Computed values

InBN2 in P3m1 | GGA-PBEsol | harmonic average of the effective mass of holes over crystal directions: 0.386 m_e
trigonal Pb₃BrI₅ in P3m1 | optB88-vdW | harmonic average of the effective mass of holes over crystal directions: 1.496 m_e
Ga₂Te₂ClI, isolated sheet, biaxial in-plane strain ε = +1.5% | PW91 | harmonic average of the effective mass of holes over crystal directions: 0.411 m_e
KLaSiS4 in P21/m, +1.2% biaxial strain in the (001) plane | r²SCAN (remark: doubtful) | harmonic average of the effective mass of holes over crystal directions: 0.809 m_e
CsBaI3 in Pm-3m | TPSS (remark: doubtful) | harmonic average of the effective mass of holes over crystal directions: 1.764 m_e
monoclinic Al₄P₂AsSb in Cm | GGA-PBE | harmonic average of the effective mass of holes over crystal directions: 0.254 m_e
chalcopyrite MgSiP₂, +3% isotropic strain within the (001) plane | GGA-PBE | harmonic average of the effective mass of holes over crystal directions: 0.333 m_e | ΔE vs. the undeformed cell: 8.618 meV per atom | direction-averaged in-plane stress σ_ip (positive for tension): 2.135 GPa
GeSiO4 in C2, at 3 GPa | LDA (remark: doubtful) | harmonic average of the effective mass of holes over crystal directions: 3.198 m_e
Mg2CdZnO4 in P4mm | GGA-PBEsol (remark: doubtful) | harmonic average of the effective mass of holes over crystal directions: 0.677 m_e
PbCdTe2 in R3m | GGA-PBE | harmonic average of the effective mass of holes over crystal directions: 0.516 m_e
rhombohedral InAl₄N₅ in R3̄m | AM05 (remark: doubtful) | harmonic average of the effective mass of holes over crystal directions: 0.835 m_e
monoclinic SnGeSi₂O₈ in C2/m | GGA-PBEsol | harmonic average of the effective mass of holes over crystal directions: 1.321 m_e
matlockite-type BaFCl in P4/nmm, at 0.5 GPa | r²SCAN | harmonic average of the effective mass of holes over crystal directions: 1.572 m_e | m.p.: 1268 K [measured: BaFCl (PbFCl type, P4/nmm) at ambient pressure: melting point = 1281 K]
ScInYGaN4 in P2/m, -1.6% uniaxial strain along [100] | GGA-PBEsol (remark: doubtful: the gap is so narrow that the bands may be inverted) | harmonic average of the effective mass of holes over crystal directions: 0.521 m_e
monoclinic AlGaPSb in Pm | GGA-PBEsol | harmonic average of the effective mass of holes over crystal directions: 0.292 m_e | Voigt–Reuss–Hill shear modulus: 37.80 GPa | modulus of elasticity (Hill average): 95.23 GPa | ν_H: 0.260 | calculated Vickers hardness (empirical relation): 5.708 GPa
monoclinic Ge₄SSe₃ in Pm, under an applied pressure of 4 GPa | rev-vdW-DF2 (remark: doubtful) | harmonic average of the effective mass of holes over crystal directions: 0.330 m_e